First-principles data

Crystal  Symmetry  System  Method  Remark  ΔEB(B 1s) relative to B_Mg (q = +1) [eV]  Initial-state contribution to the B 1s core-level shift relative to substitutional B on the Mg site in charge state +1 [eV]  Final-state screening term in ΔEB(B 1s) relative to B_Mg(q = +1) [eV]
MgO  Fm-3m  complex formed by gallium incorporated on the magnesium sublattice and boron incorporated on the magnesium sublattice, charge +2, atom: B with 3 O at 1.41 Å and 3 Mg at 2.44 Å, part of the defect  r2SCAN ΔSCF  such values missed their lab check, which had only other elements  0.27  0.25  0.02